First-principles data

Compound, Space group, Functional, Directionally averaged Drude plasma energy [eV]
La3Ga, #194, "PBE, from the Fermi surface", 3.42
Sc2Pt3Si2, #55, "r2SCAN, from the Fermi surface", 1.88
SmPt2Si2, #129, "r2SCAN, from the Fermi surface", 4.85